Simulation summary

With GGA-PBEsol, we obtain for Cu<sub>2</sub>PdZr<sub>2</sub> (I4/mmm, No. 139) (remark: without LO-TO splitting) a highest phonon wavenumber at q = 0 (without LO–TO splitting) of 209 1/cm.

With GGA-PBEsol, we obtain for ZrRuRhZn (Pmmm) a volume of 14.9 Å³/atom.